Computed values

## D023 ZrAl3(100) surface, 8.0 Å thick
PET-OMat-S (machine-learned potential) results
γ_surf: 1.60 J m⁻²

## TiW2NbO8(010) surface (Cmmm, no. 65), 10.3 Å thick
SevenNet-0 (machine-learned potential) results
γ_surf: 0.91 J m⁻²

## Ca2GeS4(001) surface (Fddd, no. 70), 7.5 Å thick
r2SCAN results
γ_surf: 0.43 J m⁻²

## RhCo(110) surface (I4_1/amd, no. 141), 9.0 Å thick
MACE-MPA-0 (machine-learned potential) results
γ_surf: 2.41 J m⁻²